Calculations on Fe5Al4Si (No. 123) with r²SCAN yield a largest local moment of 2.21 Bohr magnetons, a μ_0M of 0.00 T, a magnitude of the spin polarization at the Fermi level of 0.00 % and a ferromagnetic stabilization energy relative to the lowest competing magnetic order of -9 meV per magnetic atom.